Calculations on Sn3Ge2Si (space group I-4m2) with r2SCAN+D3(BJ) yield a heat of formation of 0.08 eV/atom.
Calculations on ordered In2Al0.5Ga0.5PBi2 (space group C222) with LAK (remark: doubtful: it includes the strain energy of another functional's geometry) yield a mixing energy relative to In2GaPBi2 and In2AlPBi2 in the I-4m2 structure of 0.541 meV per atom.
With DFT-r2SCAN, we obtain for ordered Sn0.5Ge0.25Si0.25O2 (space group Imm2) a cell parameter a of 6.420 angstrom, a cell length b of 6.454 angstrom and a c-axis length of 5.978 angstrom.
Calculations on NbVMoSi (space group Ama2) with DFT-HSE06 yield an incompressibility of 226 GPa.
Calculations on Pb4SSeTe2 (space group C2/m) with DFT-PBEsol yield an incompressibility of 50 GPa.
With DFT-HSE06, we obtain for a Sn-on-Sb substitution (site 1 of 5) in In2Ga4PSb5 (space group P3m1) (site fraction 1/20) a calculated electronic gap between occupied and empty levels of 0.000 eV.
Calculations on a Sn-on-As substitution in K2CaMgAs2 (space group P-4m2) (site fraction 1/8) with PBEsol+D3 yield a total spin magnetic moment of the cell of 1 Bohr magnetons and a maximum local spin moment of 0.488 Bohr magnetons.
With DFT-r2SCAN, we obtain for neutral antisite Se on the As sublattice in FrAsSe3 (space group P2_1) (30-atom simulation cell) a mean outward relaxation of the nearest neighbours around the defect of 0.242 angstrom and a largest displacement magnitude among host-lattice atoms of 0.570 angstrom.
With PET-OMat-S (machine-learned potential), we obtain for the LaOsGe3 (100) surface (space group I4mm) (slab thickness = 17.7 Å) a surface formation energy of 1.06 J/m².
With HSE06+D3, we obtain for a sheet of BiAs3S6 (space group P21/m) (2 layers) a calculated energy band gap of 1.37 eV.
Calculations on HfPt3S8 (space group C2/m) with rVV10 yield a heat of formation of -0.71 eV/atom.
With TM, we obtain for Ge substituting for C (next to 2 Hf, 1 Mo and 3 Zr) in HfZr2MoC4 (space group P-1) (1 in 16) a density of states N(E) averaged over approximately E_F ± 0.4 eV of 0.344 states/eV per atom.